Calculated properties

HSE06 + one-dimensional multiphonon theory predicts that phosphorus-site gallium (Ga_P) in indium monophosphide (total magnetic moment 2 μB for q = +2 and 3 μB for q = +1) (remark: one charge is never the lowest (negative U); the same atoms are lower as another defect; the spin is unsure; from an extrapolated curve; other routes probably dominate; such values missed their lab check badly, and real capture can be far faster) has a σn (direct multiphonon, 300 K, q = +2) of 1.3e-16 cm², a σn (direct multiphonon, 150 K, q = +2) of 1e-17 cm², a σn (direct multiphonon, 450 K, q = +2) of 2.8e-16 cm², a direct multiphonon electron capture coefficient at 300 K for the defect in charge state +2 of 5.4e-09 cm³/s and a local Arrhenius activation energy of the electron-capture cross-section σn at about 300 K, trap charge +2 before capture of 0.06 eV.